Simulation summary

[r²SCAN+rVV10] methylated amorphous SiO2 (a model of SiOCH), with 2.8 Si-CH3 and 1.4 OH per nm², tricarbonyl(trimethylenemethane)ruthenium adsorbed on a full inhibitor layer of octylphosphonic acid (bound by OctPO3H2 + OH* → PC8H18O3* + H2O; 0.7 per nm²), 1.45 nm² cell (remark: not checked against measurements; one patch of a glass that a learned potential made; the slab may have a lower form): adsorption energy for molecular (undissociated) adsorption, negative if favorable = -0.64 eV
[ωB97M-V//r²SCAN+rVV10] a-Ta2O5 (4.7 OH/nm²), bis(cyclopentadienyl)ruthenium adsorbed, surface cell area 1.27 nm² (remark: not checked against measurements; one patch of a glass that a learned potential made; the slab has a lower form): adsorption energy for molecular (undissociated) adsorption, negative if favorable = -1.20 eV